[r2SCAN] 4H-silicon carbide, complex of substitutional vanadium on the Si site and substitutional F on the C site, in its lowest form at each charge (remark: not checked against measurements): defect relaxation volume for q = 0 = 9.3 Å^3, slope of the defect formation energy versus biaxial strain in the (001) plane (tensile positive) for charge state 0 = -70 meV/%, strain derivative of the defect formation energy for uniaxial stress along [100] (tensile strain positive), charge state 0, minimum over defect orientations = -70 meV/%, rate of change of the formation energy with uniaxial-stress tensile strain along [100], q = 0, highest value over orientations = 56 meV/%
[r2SCAN] calcium fluoride (#225), substitutional O on the F site, net spin 0 μB at charge +1 and 1 μB at charge 0: ΔQ (+1/0) = 5.60 amu^½ Å, largest atomic displacement between the +1 and 0 charge states = 0.95 Å